We ran DFT-LDA on As₄Se₃SBr₄ (space group #8) and found that its enthalpy of mixing ΔH_mix from the P21/m end members AsSBr and AsSeBr is 1.090 meV/atom.
When As2SeSBr2 (space group Pm) is calculated with BEEF-vdW, the enthalpy of mixing ΔH_mix from the P21/m end members AsSBr and AsSeBr is 2.680 meV/atom.